Simulation summary

At the PBE0-D3(BJ) level, gaseous Zn(acnac)2 (acnac: 4-methylamino-3-penten-2-onato) shows a Zn-L bond length (L bound through N) of 1.971 Å, a Zn-L bond length (L bound through O) of 1.943 Å, a partial charge on the central Zn from IAO population analysis of 1.49 e and a QTAIM charge on the central Zn of 1.29 e.
At the PBE0-D3(BJ) level, gaseous Zn(NHMe)2 shows a Zn-L bond length (L bound through N) of 1.788 Å, a partial charge on the central Zn from IAO population analysis of 1.34 e and a QTAIM charge on the central Zn of 1.06 e.
At the ωB97X-D3(BJ) level, gaseous Zn(NCO)2 (name: bis(isocyanato)zinc) shows a Zn–N distance (center to ligand) of 1.784 Å and an angle N-Zn-N of 177 °.
At the ωB97X-D3(BJ) level, gaseous Zn(NCO)2⁻ (doublet, anion of: bis(isocyanato)zinc) shows a Zn–N distance (center to ligand) of 1.954 Å and an angle N-Zn-N of 114 °.